Relaxed structures from a DFT study of Al(CH3)3 adsorbed on Al-terminated Al3Ta(110) precovered with 15.1 F per nm²

They can include metastable forms and reference structures, such as a clean host or a free molecule. Learned potentials proposed many of the starting structures, and made any amorphous part.

A slab (Al67C3F21H9Ta18), relaxed in rev-vdW-DF2 with the first 48 atoms held:
118
Lattice="10.8783 0 0 -2.7196 12.8247 0 0 0 27.5" pbc="T T F"
Al 1.36 2.138 6
Al 4.079 2.138 6
Al 6.799 2.138 6
Al 9.518 2.138 6
Al -1.36 6.412 6
Al 1.36 6.412 6
Al 4.079 6.412 6
Al 6.799 6.412 6
Al -1.36 10.687 6
Al 1.36 10.687 6
Al 4.079 10.687 6
Al 6.799 10.687 6
Al 0 0 7.36
Ta 2.72 0 7.36
Al 5.439 0 7.36
Ta 8.159 0 7.36
Ta 0 4.275 7.36
Al 2.72 4.275 7.36
Ta 5.439 4.275 7.36
Al 8.159 4.275 7.36
Al 0 8.55 7.36
Ta 2.72 8.55 7.36
Al 5.439 8.55 7.36
Ta 8.159 8.55 7.36
Al 1.36 2.138 8.72
Al 4.079 2.138 8.72
Al 6.799 2.138 8.72
Al 9.518 2.138 8.72
Al -1.36 6.412 8.72
Al 1.36 6.412 8.72
Al 4.079 6.412 8.72
Al 6.799 6.412 8.72
Al -1.36 10.687 8.72
Al 1.36 10.687 8.72
Al 4.079 10.687 8.72
Al 6.799 10.687 8.72
Ta 0 0 10.079
Al 2.72 0 10.079
Ta 5.439 0 10.079
Al 8.159 0 10.079
Al 0 4.275 10.079
Ta 2.72 4.275 10.079
Al 5.439 4.275 10.079
Ta 8.159 4.275 10.079
Ta 0 8.55 10.079
Al 2.72 8.55 10.079
Ta 5.439 8.55 10.079
Al 8.159 8.55 10.079
Al 6.811 2.131 11.406
Al 1.323 6.428 11.412
Al 1.339 10.681 11.42
Al 1.358 2.139 11.529
Al 4.09 2.098 11.525
Al 4.084 6.383 11.541
Al -1.375 10.692 11.461
Al 6.806 10.708 11.49
Al 9.527 2.178 11.573
Al 6.803 6.407 11.572
Al 9.493 6.464 11.593
Al 4.082 10.688 11.557
Ta 8.184 0.028 12.681
Ta 5.439 4.176 12.721
Ta -0.001 4.362 12.741
Ta 8.16 8.65 12.712
Ta -0.029 12.735 12.701
Ta 2.642 8.547 12.786
Al 5.305 8.5 12.84
Al -0.004 8.631 12.778
Al 0.002 0.075 12.86
Al 8.166 4.258 12.887
Al 2.744 4.452 12.88
Al 2.757 12.66 12.901
Al 6.686 2.063 14.075
Al 1.121 6.481 14.129
F 6.561 8.632 14.161
Al 1.216 10.767 14.242
F 2.879 1.449 14.437
F -1.932 9.55 14.437
Al 4.189 2.822 14.706
Al 9.083 1.268 14.846
F 1.117 3.255 14.76
Al 3.604 7.125 14.889
Al -1.395 11.424 14.863
Al 6.169 11.534 14.897
Al 6.294 5.201 15.046
Al 9.635 5.415 15.035
Al 3.596 9.771 14.98
F 7.937 6.095 15.29
F 5.412 1.67 15.404
F -0.25 6.945 15.355
F 7.946 2.479 15.483
F 2.333 6.084 15.614
F 5.163 6.57 15.555
F -0.32 1.653 15.703
F 5.144 10.339 15.747
F -0.028 10.577 15.688
F 2.498 10.984 15.675
F 7.826 11.26 15.66
Al 1.564 1.935 15.836
F 1.633 0.16 16.11
F 8.674 0.019 16.17
F 3.175 2.874 16.213
F 3.542 8.426 16.217
F 6.271 4.394 16.531
H 9.472 3.623 16.824
H 0.213 4.583 16.759
C -0.883 4.585 16.855
F 1.145 2.414 17.524
H 9.605 5.297 17.595
H 9.159 1.508 18.489
Al 0.022 3.405 18.59
H 1.854 5.184 18.886
C 9.515 2.212 19.257
H 8.637 2.774 19.612
C 1.152 4.664 19.557
H 9.879 1.611 20.106
H 0.559 5.435 20.074
H 1.754 4.154 20.325

A slab (Al67C3F21H9Ta18), relaxed in rev-vdW-DF2 with the first 48 atoms held:
118
Lattice="10.8783 0 0 -2.7196 12.8247 0 0 0 27.5" pbc="T T F"
Al 1.36 2.138 6
Al 4.079 2.138 6
Al 6.799 2.138 6
Al 9.518 2.138 6
Al -1.36 6.412 6
Al 1.36 6.412 6
Al 4.079 6.412 6
Al 6.799 6.412 6
Al -1.36 10.687 6
Al 1.36 10.687 6
Al 4.079 10.687 6
Al 6.799 10.687 6
Al 0 0 7.36
Ta 2.72 0 7.36
Al 5.439 0 7.36
Ta 8.159 0 7.36
Ta 0 4.275 7.36
Al 2.72 4.275 7.36
Ta 5.439 4.275 7.36
Al 8.159 4.275 7.36
Al 0 8.55 7.36
Ta 2.72 8.55 7.36
Al 5.439 8.55 7.36
Ta 8.159 8.55 7.36
Al 1.36 2.138 8.72
Al 4.079 2.138 8.72
Al 6.799 2.138 8.72
Al 9.518 2.138 8.72
Al -1.36 6.412 8.72
Al 1.36 6.412 8.72
Al 4.079 6.412 8.72
Al 6.799 6.412 8.72
Al -1.36 10.687 8.72
Al 1.36 10.687 8.72
Al 4.079 10.687 8.72
Al 6.799 10.687 8.72
Ta 0 0 10.079
Al 2.72 0 10.079
Ta 5.439 0 10.079
Al 8.159 0 10.079
Al 0 4.275 10.079
Ta 2.72 4.275 10.079
Al 5.439 4.275 10.079
Ta 8.159 4.275 10.079
Ta 0 8.55 10.079
Al 2.72 8.55 10.079
Ta 5.439 8.55 10.079
Al 8.159 8.55 10.079
Al 6.798 2.132 11.44
Al 1.34 6.394 11.421
Al 1.366 10.667 11.448
Al 1.368 2.112 11.478
Al 4.097 2.093 11.453
Al 9.516 2.155 11.511
Al 4.064 6.357 11.505
Al -1.373 10.686 11.479
Al 6.795 10.723 11.472
Al 6.806 6.418 11.587
Al 9.495 6.442 11.566
Al 4.083 10.686 11.629
Ta 8.174 0.079 12.71
Ta 5.456 4.21 12.712
Ta 0.008 4.29 12.701
Ta 8.176 8.625 12.682
Ta -0.038 12.767 12.736
Al 2.715 4.198 12.811
Al 0.044 8.461 12.803
Ta 2.693 8.463 12.78
Al 5.336 8.474 12.833
Al 10.846 0 12.86
Al 8.173 4.201 12.903
Al 2.73 12.738 12.931
F 6.599 8.994 14.078
Al 3.856 1.998 14.214
Al 6.685 2.137 14.194
Al 1.29 6.338 14.162
Al 1.274 10.706 14.207
F 0.51 2.873 14.319
F -1.766 9.349 14.422
F 4.628 5.167 14.692
Al -1.359 11.199 14.84
Al 6.11 11.396 14.828
Al 6.58 5.538 14.91
Al 3.869 6.897 14.944
Al 1.28 1.34 14.963
Al -1.113 5.334 15.016
Al 9.032 1.154 15.095
F 8.21 6.326 15.135
Al 3.556 9.559 15.053
F 5.274 1.805 15.368
F -0.046 6.754 15.41
F 5.69 7.042 15.428
F 7.781 11.04 15.472
F 2.67 2.271 15.649
F 2.442 5.999 15.59
F 0.07 10.403 15.614
F 2.531 10.889 15.64
F 7.844 2.341 15.658
F 5.086 10.23 15.72
F 10.571 1.426 15.947
F -1.177 12.635 15.998
F 5.926 12.613 16.223
F 3.606 8.215 16.253
F 9.718 4.381 16.384
F 6.596 4.64 16.377
H 3.84 4.378 17.628
H 4.077 6.113 17.983
H 7.136 7.258 18.017
Al 6.324 4.803 18.331
C 4.359 5.091 18.293
H 6.421 2.215 18.415
H 8.518 6.195 18.404
H 8.055 2.908 18.616
C 7.461 6.402 18.635
C 6.995 3.028 18.892
H 3.917 4.952 19.294
H 7.416 6.736 19.685
H 6.919 2.886 19.981

A slab (Al67C3F21H9Ta18), relaxed in rev-vdW-DF2 with the first 48 atoms held:
118
Lattice="10.8783 0 0 -2.7196 12.8247 0 0 0 27.5" pbc="T T F"
Al 1.36 2.138 6
Al 4.079 2.138 6
Al 6.799 2.138 6
Al 9.518 2.138 6
Al -1.36 6.412 6
Al 1.36 6.412 6
Al 4.079 6.412 6
Al 6.799 6.412 6
Al -1.36 10.687 6
Al 1.36 10.687 6
Al 4.079 10.687 6
Al 6.799 10.687 6
Al 0 0 7.36
Ta 2.72 0 7.36
Al 5.439 0 7.36
Ta 8.159 0 7.36
Ta 0 4.275 7.36
Al 2.72 4.275 7.36
Ta 5.439 4.275 7.36
Al 8.159 4.275 7.36
Al 0 8.55 7.36
Ta 2.72 8.55 7.36
Al 5.439 8.55 7.36
Ta 8.159 8.55 7.36
Al 1.36 2.138 8.72
Al 4.079 2.138 8.72
Al 6.799 2.138 8.72
Al 9.518 2.138 8.72
Al -1.36 6.412 8.72
Al 1.36 6.412 8.72
Al 4.079 6.412 8.72
Al 6.799 6.412 8.72
Al -1.36 10.687 8.72
Al 1.36 10.687 8.72
Al 4.079 10.687 8.72
Al 6.799 10.687 8.72
Ta 0 0 10.079
Al 2.72 0 10.079
Ta 5.439 0 10.079
Al 8.159 0 10.079
Al 0 4.275 10.079
Ta 2.72 4.275 10.079
Al 5.439 4.275 10.079
Ta 8.159 4.275 10.079
Ta 0 8.55 10.079
Al 2.72 8.55 10.079
Ta 5.439 8.55 10.079
Al 8.159 8.55 10.079
Al 4.122 2.108 11.445
Al 6.834 2.123 11.442
Al 1.35 6.399 11.417
Al 1.376 10.671 11.434
Al 1.393 2.147 11.52
Al 4.072 6.349 11.489
Al 9.512 6.435 11.542
Al -1.373 10.715 11.493
Al 6.808 10.7 11.515
Al 9.536 2.175 11.554
Al 6.828 6.4 11.583
Al 4.1 10.676 11.606
Ta 8.229 0.031 12.707
Ta 5.485 4.206 12.722
Ta 0.024 4.343 12.734
Ta 8.135 8.611 12.698
Ta 0.059 12.789 12.684
Al 2.734 4.192 12.813
Al 5.392 8.388 12.762
Ta 2.727 8.468 12.753
Al 0.057 0.168 12.904
Al 8.192 4.207 12.936
Al 0.089 8.558 12.854
Al 2.786 12.738 12.889
Al 1.385 6.385 14.134
F -1.202 8.789 14.129
Al 3.834 1.983 14.18
Al 6.702 2.123 14.203
Al 1.298 10.755 14.19
F 7.209 9.363 14.468
F 0.557 3.109 14.718
F 4.718 5.207 14.713
Al 6.56 11.085 14.711
Al 6.632 5.605 14.921
Al 3.918 6.952 14.887
Al -1.094 5.53 14.954
F 8.247 6.525 15.035
Al 3.631 9.613 14.965
Al -0.998 11.978 14.96
Al 8.951 0.911 15.098
F 5.276 1.739 15.326
F 0.077 6.887 15.389
F 5.74 7.143 15.369
F 8.302 11.269 15.465
F 2.53 6.013 15.613
F 5.189 10.203 15.566
F 2.587 10.906 15.609
F 7.814 2.152 15.738
F 2.867 2.543 15.683
F 0.055 10.694 15.658
Al 1.173 2.054 15.949
F 10.322 1.506 16.109
F 3.652 8.272 16.201
F 6.157 12.316 16.177
F 1.669 0.372 16.352
F 6.804 4.786 16.382
H 9.425 3.734 16.712
C 9.86 4.732 16.83
H 0.074 4.856 16.85
F 1.075 2.817 17.542
H 9.292 5.426 17.46
H 9.138 1.694 18.598
Al -0.154 3.737 18.626
H 1.592 5.604 18.936
C 9.464 2.436 19.342
C 0.906 5.051 19.598
H 8.556 2.938 19.715
H 0.268 5.796 20.1
H 9.898 1.884 20.191
H 1.519 4.577 20.381

A slab (Al67C3F21H9Ta18), relaxed in rev-vdW-DF2 with the first 48 atoms held:
118
Lattice="10.8783 0 0 -2.7196 12.8247 0 0 0 27.5" pbc="T T F"
Al 1.36 2.138 6
Al 4.079 2.138 6
Al 6.799 2.138 6
Al 9.518 2.138 6
Al -1.36 6.412 6
Al 1.36 6.412 6
Al 4.079 6.412 6
Al 6.799 6.412 6
Al -1.36 10.687 6
Al 1.36 10.687 6
Al 4.079 10.687 6
Al 6.799 10.687 6
Al 0 0 7.36
Ta 2.72 0 7.36
Al 5.439 0 7.36
Ta 8.159 0 7.36
Ta 0 4.275 7.36
Al 2.72 4.275 7.36
Ta 5.439 4.275 7.36
Al 8.159 4.275 7.36
Al 0 8.55 7.36
Ta 2.72 8.55 7.36
Al 5.439 8.55 7.36
Ta 8.159 8.55 7.36
Al 1.36 2.138 8.72
Al 4.079 2.138 8.72
Al 6.799 2.138 8.72
Al 9.518 2.138 8.72
Al -1.36 6.412 8.72
Al 1.36 6.412 8.72
Al 4.079 6.412 8.72
Al 6.799 6.412 8.72
Al -1.36 10.687 8.72
Al 1.36 10.687 8.72
Al 4.079 10.687 8.72
Al 6.799 10.687 8.72
Ta 0 0 10.079
Al 2.72 0 10.079
Ta 5.439 0 10.079
Al 8.159 0 10.079
Al 0 4.275 10.079
Ta 2.72 4.275 10.079
Al 5.439 4.275 10.079
Ta 8.159 4.275 10.079
Ta 0 8.55 10.079
Al 2.72 8.55 10.079
Ta 5.439 8.55 10.079
Al 8.159 8.55 10.079
Al 6.798 2.138 11.448
Al 1.337 6.394 11.422
Al 1.366 10.668 11.447
Al 1.365 2.111 11.475
Al 4.098 2.095 11.455
Al 9.508 2.162 11.514
Al 4.064 6.357 11.501
Al -1.373 10.685 11.481
Al 6.795 10.723 11.474
Al 6.805 6.415 11.58
Al 9.495 6.446 11.565
Al 4.083 10.687 11.628
Ta 8.175 0.082 12.707
Ta 5.451 4.214 12.716
Ta 0 4.29 12.705
Ta 8.176 8.624 12.683
Ta -0.038 12.766 12.736
Al 2.708 4.193 12.809
Al 0.043 8.466 12.801
Ta 2.694 8.46 12.78
Al 5.34 8.475 12.824
Al 10.846 0.002 12.857
Al 8.16 4.251 12.918
Al 2.733 12.741 12.932
F 6.597 8.968 14.08
Al 3.856 1.993 14.214
Al 6.688 2.155 14.206
Al 1.276 6.341 14.166
Al 1.268 10.711 14.206
F 0.511 2.863 14.309
F -1.776 9.341 14.43
F 4.596 5.149 14.658
Al -1.363 11.191 14.841
Al 6.11 11.407 14.821
Al 3.877 6.886 14.873
Al 1.284 1.333 14.961
Al 3.555 9.566 15.033
Al 9.039 1.159 15.088
Al -1.11 5.303 15.051
Al 6.556 5.439 15.064
F 8.196 6.236 15.235
F 5.276 1.786 15.358
F -0.056 6.744 15.419
F 5.675 7.004 15.406
F 7.775 11.04 15.469
F 2.67 2.267 15.648
F 2.451 6.028 15.586
F 0.067 10.395 15.613
F 2.528 10.887 15.633
F 7.857 2.345 15.661
F 5.078 10.243 15.7
F -0.3 1.419 15.944
F -1.175 12.626 15.998
F 5.926 12.619 16.219
F 3.652 8.219 16.264
F 9.822 4.329 16.403
F 6.466 4.568 16.479
H 6.49 9.34 17.778
H 6.826 7.594 17.901
H 4.341 5.513 18.012
H 2.685 6.056 18.406
C 6.276 8.43 18.361
Al 4.347 8.063 18.561
H 3.436 10.504 18.558
C 3.75 6.189 18.653
H 2.088 9.345 18.675
C 3.123 9.543 18.999
H 6.729 8.593 19.355
H 3.882 5.807 19.68
H 3.079 9.71 20.089

A slab (Al67C3F21H9Ta18), relaxed in rev-vdW-DF2 with the first 48 atoms held:
118
Lattice="10.8783 0 0 -2.7196 12.8247 0 0 0 27.5" pbc="T T F"
Al 1.36 2.138 6
Al 4.079 2.138 6
Al 6.799 2.138 6
Al 9.518 2.138 6
Al -1.36 6.412 6
Al 1.36 6.412 6
Al 4.079 6.412 6
Al 6.799 6.412 6
Al -1.36 10.687 6
Al 1.36 10.687 6
Al 4.079 10.687 6
Al 6.799 10.687 6
Al 0 0 7.36
Ta 2.72 0 7.36
Al 5.439 0 7.36
Ta 8.159 0 7.36
Ta 0 4.275 7.36
Al 2.72 4.275 7.36
Ta 5.439 4.275 7.36
Al 8.159 4.275 7.36
Al 0 8.55 7.36
Ta 2.72 8.55 7.36
Al 5.439 8.55 7.36
Ta 8.159 8.55 7.36
Al 1.36 2.138 8.72
Al 4.079 2.138 8.72
Al 6.799 2.138 8.72
Al 9.518 2.138 8.72
Al -1.36 6.412 8.72
Al 1.36 6.412 8.72
Al 4.079 6.412 8.72
Al 6.799 6.412 8.72
Al -1.36 10.687 8.72
Al 1.36 10.687 8.72
Al 4.079 10.687 8.72
Al 6.799 10.687 8.72
Ta 0 0 10.079
Al 2.72 0 10.079
Ta 5.439 0 10.079
Al 8.159 0 10.079
Al 0 4.275 10.079
Ta 2.72 4.275 10.079
Al 5.439 4.275 10.079
Ta 8.159 4.275 10.079
Ta 0 8.55 10.079
Al 2.72 8.55 10.079
Ta 5.439 8.55 10.079
Al 8.159 8.55 10.079
Al 6.798 2.138 11.447
Al 1.338 6.394 11.422
Al 1.366 10.668 11.448
Al 1.365 2.111 11.475
Al 4.098 2.095 11.455
Al 9.509 2.162 11.514
Al 4.065 6.357 11.501
Al -1.373 10.685 11.481
Al 6.795 10.724 11.474
Al 6.805 6.415 11.581
Al 9.495 6.446 11.565
Al 4.083 10.688 11.628
Ta 8.175 0.083 12.707
Ta 5.451 4.213 12.716
Ta 0.001 4.291 12.705
Ta 8.177 8.624 12.683
Ta -0.037 12.766 12.735
Al 2.708 4.194 12.809
Al 0.043 8.465 12.801
Ta 2.694 8.46 12.78
Al 5.341 8.475 12.824
Al 10.846 0.002 12.857
Al 8.161 4.251 12.917
Al 2.733 12.74 12.932
F 6.598 8.97 14.079
Al 3.857 1.993 14.214
Al 6.688 2.155 14.205
Al 1.279 6.341 14.167
Al 1.269 10.71 14.207
F 0.513 2.863 14.309
F -1.776 9.342 14.43
F 4.595 5.147 14.659
Al -1.363 11.191 14.84
Al 6.111 11.412 14.821
Al 3.878 6.886 14.873
Al 1.286 1.332 14.961
Al 3.558 9.566 15.032
Al 9.041 1.163 15.087
Al -1.108 5.303 15.051
Al 6.558 5.438 15.063
F 8.198 6.235 15.234
F 5.277 1.785 15.358
F -0.055 6.744 15.419
F 5.679 7.003 15.397
F 7.776 11.042 15.469
F 2.671 2.267 15.648
F 2.453 6.03 15.591
F 0.068 10.395 15.613
F 2.528 10.884 15.635
F 7.858 2.348 15.66
F 5.081 10.246 15.7
F -0.299 1.42 15.944
F -1.174 12.626 15.998
F 5.927 12.622 16.219
F 3.666 8.217 16.259
F 9.822 4.33 16.404
F 6.466 4.57 16.481
H 6.727 8.934 17.336
H 4.348 5.524 18.02
H 7.029 7.327 18.035
C 6.515 8.286 18.203
H 2.759 6.198 18.487
Al 4.581 8.065 18.537
H 3.881 10.572 18.527
C 3.842 6.247 18.683
H 2.447 9.538 18.75
C 3.513 9.651 19.009
H 7.001 8.768 19.069
H 3.993 5.862 19.706
H 3.549 9.841 20.095

A slab (Al66F21Ta18), relaxed in rev-vdW-DF2 with the first 48 atoms held:
105
Lattice="10.8783 0 0 -2.7196 12.8247 0 0 0 27.5" pbc="T T F"
Al 1.36 2.138 6
Al 4.079 2.138 6
Al 6.799 2.138 6
Al 9.518 2.138 6
Al -1.36 6.412 6
Al 1.36 6.412 6
Al 4.079 6.412 6
Al 6.799 6.412 6
Al -1.36 10.687 6
Al 1.36 10.687 6
Al 4.079 10.687 6
Al 6.799 10.687 6
Al 0 0 7.36
Ta 2.72 0 7.36
Al 5.439 0 7.36
Ta 8.159 0 7.36
Ta 0 4.275 7.36
Al 2.72 4.275 7.36
Ta 5.439 4.275 7.36
Al 8.159 4.275 7.36
Al 0 8.55 7.36
Ta 2.72 8.55 7.36
Al 5.439 8.55 7.36
Ta 8.159 8.55 7.36
Al 1.36 2.138 8.72
Al 4.079 2.138 8.72
Al 6.799 2.138 8.72
Al 9.518 2.138 8.72
Al -1.36 6.412 8.72
Al 1.36 6.412 8.72
Al 4.079 6.412 8.72
Al 6.799 6.412 8.72
Al -1.36 10.687 8.72
Al 1.36 10.687 8.72
Al 4.079 10.687 8.72
Al 6.799 10.687 8.72
Ta 0 0 10.079
Al 2.72 0 10.079
Ta 5.439 0 10.079
Al 8.159 0 10.079
Al 0 4.275 10.079
Ta 2.72 4.275 10.079
Al 5.439 4.275 10.079
Ta 8.159 4.275 10.079
Ta 0 8.55 10.079
Al 2.72 8.55 10.079
Ta 5.439 8.55 10.079
Al 8.159 8.55 10.079
Al 6.807 2.118 11.417
Al 1.338 6.433 11.42
Al 1.338 10.678 11.426
Al 4.112 2.121 11.479
Al 1.389 2.156 11.481
Al 9.54 2.17 11.509
Al 9.503 6.443 11.537
Al -1.386 10.687 11.512
Al 6.804 10.711 11.518
Al 4.085 6.387 11.555
Al 6.798 6.383 11.561
Al 4.088 10.697 11.552
Ta 8.131 8.562 12.645
Ta 8.213 0.06 12.7
Ta 5.451 4.17 12.712
Ta 0.012 4.351 12.721
Ta 0.004 12.79 12.677
Al 5.339 8.52 12.849
Ta 2.645 8.557 12.809
Al 0.032 0.211 12.864
Al 8.15 4.095 12.861
Al 2.771 4.431 12.857
Al -0.019 8.651 12.921
Al 2.794 12.647 12.885
Al 6.647 2.033 14.132
Al 1.261 6.404 14.179
F 6.649 8.656 14.188
Al 1.201 10.823 14.244
F 3.085 1.425 14.264
F -1.402 8.655 14.268
Al 9.531 5.774 14.49
F 0.987 3.146 14.614
Al 4.131 2.811 14.702
Al 6.356 11.464 14.778
Al 3.675 7.195 14.925
Al 9.063 1.252 14.991
Al 6.299 5.19 15.039
Al 3.622 9.839 14.968
Al -1.22 11.982 14.956
F 7.98 6.092 15.327
F 5.354 1.696 15.445
F 8.095 11.081 15.358
F 5.245 6.629 15.53
F -0.158 6.664 15.501
F 7.808 2.363 15.577
F 2.469 6.068 15.625
F 5.221 10.365 15.649
F -0.106 10.789 15.7
F 2.491 11.013 15.678
F 10.32 1.967 15.979
F 3.021 2.952 16.117
F 1.52 0.563 16.157
Al 1.243 2.393 16.177
F 3.607 8.499 16.224
F 6.26 12.671 16.172
F 6.209 4.393 16.515
F 0.996 3.047 17.677
